{"formula": "TaRuCu2", "sg": "I4/mmm", "case": "Co substituting for Ru, 1 in 9", "xc": "DFT-r2SCAN", "energy of substitution [eV]": 0.71}
{"formula": "dicalcium stannate (Ca2SnO4)", "sg": "Pbam, no. 55", "case": "Sc substitutional on Ca (Sc_Ca), sublattice concentration 1/8", "xc": "PET-OMat-S (machine-learned potential)", "energy of substitution [eV]": -0.08}
{"formula": "Y3Ni6Al2", "sg": "Im-3m", "case": "Hf substituting for Y, 1 in 12", "xc": "PET-OMAD-S (machine-learned potential)", "energy of substitution [eV]": 0.01}
{"formula": "Cd4Se3Te", "sg": "R3m, no. 160", "case": "Br substitutional on Se (Br_Se) (site 3 of 3), sublattice concentration 1/12", "xc": "DFT-HSE06", "remark": "doubtful: it includes the strain energy of another functional's geometry", "energy of substitution [eV]": 0.79}
{"formula": "Sc4GeCBi", "sg": "P21/m, no. 11", "case": "Au substitutional on Bi (Au_Bi), sublattice concentration 1/4", "xc": "DFT-r2SCAN", "energy of substitution [eV]": -0.09}
{"formula": "Ta2Co intermetallic", "sg": "I4/mcm, no. 140", "case": "Al substitutional on Co (Al_Co), sublattice concentration 1/8", "xc": "PET-OMat-S (machine-learned potential)", "energy of substitution [eV]": 0.69}
{"formula": "Ba2Cd intermetallic", "sg": "I4/mmm, no. 139", "case": "Sn substitutional on Cd (Sn_Cd), sublattice concentration 1/9", "xc": "DFT-PBEsol", "energy of substitution [eV]": -0.96}
{"formula": "iron trifluoride (FeF3)", "sg": "I41/amd, no. 141", "case": "Zn substitutional on Fe (Zn_Fe), sublattice concentration 1/8", "xc": "DFT-PBEsol", "energy of substitution [eV]": 0.74}